Crystal & Space group & Case & Method & E_vac − E_F [eV] \\
\hline
Ta₃W₂C₅ & #71 & (001) facet, 15.5 Å film & DFT-HSE06 & 4.52 \\
Nb₅In₂ & #12 & (100) facet, 14.9 Å film & r2SCAN+SOC & 3.70 \\
ZrInSeS & R3m & (11-20) surface, 3.6 Å film & r2SCAN+SOC & 4.32 \\
MgScPt & #62 & (001) facet, 12.4 Å film & v2-sregTM & 3.48 \\
TaCo₂Ni & - & (0001)-oriented film, about 12 Å thick (on the ordered crystal's own axes) & DFT-r2SCAN & 5.04 \\
sodium nickel oxide & #14 & (010) facet, 7.5 Å film & r2SCAN+rVV10 & 3.85 \\
Mg₂Pd₂Ga₃ & - & (001)-oriented film, about 12 Å thick (on the ordered crystal's own axes), with Al for the outermost Ga & DFT-r2SCAN & 3.86 \\
TaMo & #12 & (100) facet, 15.9 Å film & DFT (LDA) & 4.21 \\
AgCu₅ & #65 & (010) facet, 10.9 Å film & DFT-HSE06 & 4.38 \\
HfTaSi & #129 & (100) facet, 11.3 Å film & DFT-PBEsol & 4.24 \\
HfTa2NbN4 & P3m1 & (11-20) surface, 4.5 Å film & DFT-HSE06 & 4.00 \\
Ti3WRu4 & R-3m & (11-20) surface, 4.3 Å film & HSE12s & 4.50 \\
ZrB12 & Fm-3m & (001) surface, 7.4 Å film & sX-LDA & 5.60 \\
ZrPt₇Si₂ & #139 & (100) facet, 6.0 Å film & r2SCAN+rVV10 & 5.14 \\
Y₂ZrAs₃ & #139 & (001) facet, 16.8 Å film & DFT-HSE06 & 3.20 \\
La₃Rh₂AgIn₃ & #189 & (10-10) facet, 6.5 Å film & r2SCAN+rVV10 & 2.77 \\